Simulation summary

Task: estimate the phonons alone in r²SCAN, at 300 K result for Sc6N5 (space group C2/m).
Answer: conduction-electron mean free path at 300 K calculated with r2SCAN plus any correction for spin-orbit interaction 14.4 nm and intrinsic (phonon-limited) resistivity ρ at 300 K 19.15 uOhm cm

Q: What does Boltzmann equation in r²SCAN+U give for Ni2Ge3O8 (space group C2/m)?
A: The proportion of κ_lat due to intermode phonon tunnelling at 300 K (Boltzmann transport, r²SCAN+U) is 2.10 % and the mean relative phonon linewidth at 300 K (BTE, r2SCAN+U) is 1.36 %.

Q: What does r²SCAN give for Nb₂Bi₂₄O₄₁ (space group P222)?
A: The density is 8.80 g cm⁻³, the decomposition energy ΔE_d (compound minus competing phases) is 17 meV/atom and the cohesive energy E_c is 4.20 eV/atom.

Task: estimate the anisotropic Eliashberg theory in r²SCAN result for InCu₄Mg (space group F4̄3m).
Answer: anisotropic Migdal–Eliashberg critical temperature T_c (r²SCAN, SOC-corrected where applicable) 0.1 K

Task: estimate the r²SCAN result for the (101̄4) face of RuMgLaBaO₆ (space group R3) (remark: may be polar).
Answer: surface energy γ 1.34 J/m2

Q: What does r²SCAN give for Fe₅C₂ (space group C2/c)?
A: The atomic volume is 9.4 Å³/atom.

Task: estimate the GGA-PBEsol result for Pd₂MgCa₂ (space group Immm).
Answer: atomic volume 22.1 Å³/atom

Task: estimate the r²SCAN+rVV10 result for La₅As₄Br (space group I4/m).
Answer: magnetic moment 0.00 μ_B/atom

Task: estimate the r²SCAN result for Ga₂Fe₅Mn₅ (space group C2/m).
Answer: bulk modulus B 118 GPa

Q: What does r²SCAN give for Sc4O5 (space group I4/m)?
A: The density is 4.13 g cm⁻³, the decomposition energy ΔE_d (compound minus competing phases) is 89 meV/atom, the cohesive energy E_c is 6.85 eV/atom and the density of states at the Fermi level is 0.33 per eV per atom.

Q: What does r²SCAN+U, for one domain at 0 K give for Li₂NiSiO₄ (lithium nickel orthosilicate) (space group Pmn2₁)?
A: The absolute value of the piezoelectric charge constant d_33 along the c axis is 10.7 pC/N.

Task: estimate the r²SCAN result for Pb₃Ga₂La₂ (space group C2/m).
Answer: density 8.52 g cm⁻³, decomposition energy ΔE_d (compound minus competing phases) 155 meV/atom, cohesive energy E_c 3.65 eV/atom and density of states at the Fermi level 0.55 per eV per atom

Q: What does r²SCAN give for V₄Mg₂O₉ (space group C2/c)?
A: The maximum atomic magnetic moment μ_max is 1.19 Bohr magnetons, the magnetization is 0.47 T and the magnetic energy difference ΔE = E_other − E_FM (lowest-energy other order) is 16 meV per magnetic atom.

Q: What does r²SCAN+rVV10 give for Tb₅GeTe₄ (space group C2/m)?
A: The density is 8.04 g cm⁻³, the decomposition energy ΔE_d (compound minus competing phases) is 2 meV/atom and the density of states at the Fermi level is 0.36 per eV per atom.

Q: What does r²SCAN give for LiMgP (space group P-43m)?
A: The proportion of the positive part of the thermal expansion coefficient α at 300 K cancelled by phonons with Grüneisen parameter γ < 0, from the r2SCAN functional is 0.00 % and the direction-averaged CLTE at 300 K (full QHA with r2SCAN) is 18.2 10⁻⁶/K.

Q: What does r²SCAN+rVV10 give for shandite-type Pb₂Rh₃S₂?
A: The magnetic moment is 0.00 μ_B/atom.